First-principles data

r2SCAN+rVV10 predicts that a full inhibitor layer of dichlorodimethylsilane (bound by SiMe2Cl2 → SiC2H6Cl* + Cl*) on TiN (100), bare (inhibitor coverage 1.7 nm⁻² (molecules), 1.78 nm² cell) (remark: its electronic state is in doubt) has a mean d_Si-N at the adsorbate-surface interface of 1.73 angstrom, a mean d_Cl-Ti at the adsorbate-surface interface of 2.67 angstrom, a mean fragment charge (Bader) for the largest adsorbed piece of a molecule of 0.77 e and a difference in cell dipole moment, inhibited minus uninhibited surface (positive if its positive end points outward) of -0.93 e Å.